First-principles data

With PET-MAD-S 1.6 (machine-learned potential), we obtain for GeSi3O8 (C2/m) (at 2 GPa) a mean atomic volume of 8.1 A^3/atom.

Calculations on MnFeNi2 (Pmmm) with MEAM (force field) yield a compression modulus of 173 GPa.

With PET-OMAD-S (machine-learned potential), we obtain for HfZrNbN3 (P3m1) a minimum optical phonon frequency ω_min at the Γ point (imaginary modes negative) of 120.1 cm^-1.

Calculations on LiLaRu2O6 (P4/mmm) (under 10 GPa) with PBE yield a volumetric change of -4.872 %.

With PBEsol, we obtain for Ga12P6As3BiSb2 (P1) a crystallographic density Dx of 5.130 g/cm^3, a mean nearest-neighbour (NN) spacing of 2.405 Å, a lattice constant a of 8.048 Å, a unit cell dimension b of 8.967 Å, a lattice constant c of 8.982 Å and a mean bond length between the Ga site and its 4 nearest neighbours of 2.464 Å.

With PBEsol, we obtain for VHf2NbC4 (Pmmm) (-3% biaxial strain parallel to (001)) a mean atomic volume of 10.7 A^3/atom.

Calculations on rock salt rubidium chloride (under 6 GPa) with SCAN yield a calculated minimum vertical band gap of 6.294 eV. When RbCl (Fm-3m) at ambient pressure is measured, the band gap is 8.3 eV.

Calculations on ordered Hf0.5Zr0.5O2 (P2_1) (using the HfTiO4 cell parameters) with HSE06 yield a calculated minimum vertical band gap of 5.935 eV.